Calculated properties

| crystal | case | method | remark | result |
|---|---|---|---|---|
| Si(100)(2×1) with two F atoms per dimer (one on each Si) | etch step (*Si)SnF3 + F2(g) → *SiF + SnF4(g) (F2 breaking the last Sn-Si back bond; once the site has reacted with 2 F2; Sn in place of the reacting Si atom), 1.18 nm² surface cell | r²SCAN+rVV10 | its k-points omit Γ, so the gap may be too wide; may include the relief of strain in an etched pit | E$_{HOMO}$ − E$_{vac}$ of the slab (after the step, any gaseous product desorbed) -6.84 eV; lowest unoccupied energy level of the slab relative to vacuum after the reaction step and removal of any gaseous product -5.28 eV |
| amorphous SiO$_{2}$ surface with 1.4 free OH/nm² | etch step (*O)3Si(OH) + HF(g) + HF(g) → (*O)3SiF + HF(g) + H2O(g) (HF replacing OH, with a second HF as the proton's relay), Si center with Si-O distances of 1.62, 1.63, 1.65 and 1.66 Å before reaction, 1.62 Å bond cleaved, 1.45 nm² simulation cell | r²SCAN+rVV10 | one patch of a glass that a learned potential made; one site of one small amorphous model; the surface is metastable, as it has a lower form | E$_{HOMO}$ (slab, before reaction, vs. vacuum) -8.00 eV; pre-reaction lowest unoccupied energy level of the slab with respect to vacuum -2.22 eV; E$_{HOMO}$ − E$_{vac}$ of the slab (after the step, any gaseous product desorbed) -8.06 eV; lowest unoccupied energy level of the slab relative to vacuum after the reaction step and removal of any gaseous product -2.30 eV |
| NH$_{2}$/NH-terminated β-Si$_{3}$N$_{4}$(0001) (6.0 and 6.0 nm⁻², respectively) | reaction N-H* + SiH2Cl2 → N-SiHCl2* + H2 (first ligand exchange), 1.50 nm² supercell | r²SCAN+rVV10 | - | pre-reaction HOMO level of the slab relative to E$_{vac}$ -4.24 eV; lowest unoccupied energy level of the starting slab with respect to vacuum -0.54 eV |